Fe4GaGeTe3 [No. 164] / DFT (r2SCAN) / K0 27 GPa
Na3Ti4O8 [No. 166] / DFT (r2SCAN) / K0 105 GPa
Ba2Pd [No. 141] / DFT (PBEsol) / K0 16 GPa
CsRb3Ir4Ta4O24 [Pmm2] / DFT (r2SCAN) / K0 116 GPa